Q: What does r2SCAN meta-GGA give for Sm3NaSiS7 (space group P6_3, #173) (carriers: holes, per-atom: 0.1)?
A: The r2SCAN superconducting transition temperature at a doping of 0.1 holes per atom is 1.3 K, the superconducting Tc from an anisotropic r2SCAN calculation at a hole concentration of 0.1 per atom is 1.4 K, the electron-phonon coupling strength calculated with r2SCAN at a hole concentration of 0.1 per atom is 0.46 and the logarithmic average phonon frequency ω_log at 0.1 holes per atom in r2SCAN is 15.3 meV.

Q: What does r2SCAN meta-GGA give for zinc-blende BP (carriers: holes, per-atom: 0.1)?
A: The r2SCAN superconducting transition temperature at a doping of 0.1 holes per atom is 2.3 K, the superconducting Tc from an anisotropic r2SCAN calculation at a hole concentration of 0.1 per atom is 2.1 K, the electron-phonon coupling strength calculated with r2SCAN at a hole concentration of 0.1 per atom is 0.39 and the logarithmic average phonon frequency ω_log at 0.1 holes per atom in r2SCAN is 60.9 meV.

Task: estimate the r2SCAN meta-GGA result for LiBC (space group P6_3/mmc, #194) (carriers: holes, per-atom: 0.1).
Answer: r2SCAN superconducting transition temperature at a doping of 0.1 holes per atom 45.2 K, superconducting Tc from an anisotropic r2SCAN calculation at a hole concentration of 0.1 per atom 90.4 K, electron-phonon coupling strength calculated with r2SCAN at a hole concentration of 0.1 per atom 0.93 and logarithmic average phonon frequency ω_log at 0.1 holes per atom in r2SCAN 61.9 meV

Q: What does r2SCAN meta-GGA give for Mo3Cu3AsS3 (space group R-3, #148) (carriers: holes, per-atom: 0.1)?
A: The r2SCAN superconducting transition temperature at a doping of 0.1 holes per atom is 9.7 K, the superconducting Tc from an anisotropic r2SCAN calculation at a hole concentration of 0.1 per atom is 9.9 K, the electron-phonon coupling strength calculated with r2SCAN at a hole concentration of 0.1 per atom is 0.85 and the logarithmic average phonon frequency ω_log at 0.1 holes per atom in r2SCAN is 16.2 meV.